* amorphous HfO2 with 6.7 OH per nm², reaction O-H* + InMe3 → O-InMe2* + CH4 (InMe3 = trimethylindium) at a full inhibitor layer of (dimethylamino)trimethylsilane (bound by SiMe3(NMe2) + H* → SiC3H9* + C2H7N; 2.5 per nm²), less one molecule per cell,, 1.19 nm² cell, gas at 10 Pa: transition-state theory on optB88-vdW//r²SCAN+rVV10 (remark: not checked against measurements; one patch of a glass that a learned potential made; with estimated vibrations) log₁₀ of the net reaction rate per surface site (s⁻¹) at 150 °C, side reactions ignored 2.0, log₁₀ of the net reaction rate per surface site (s⁻¹) at 250 °C, side reactions ignored 1.1, log₁₀ of the net reaction rate per surface site (s⁻¹) at 350 °C, side reactions ignored 0.5